Calculated properties

In dangling bond (backed by two P and one O) with Si in place of the In near the interface of Al2O3 on In-terminated InP(001), depth 0.4 Å in InP from interface 1, upper cation-terminated InP(001)/Al2O3 interface; HSE06 (remark: one site in one model); net spin polarization N↑ − N↓ in charge state +1: 1 μ_B; d(Si–O), shortest bond of the Si atom, q = +1: 1.653 Å; partial charge of the silicon atom from intrinsic atomic orbitals, charge state +1: 0.76 e; largest atomic Hirshfeld spin population, on Si, charge state +1: 0.52 μ_B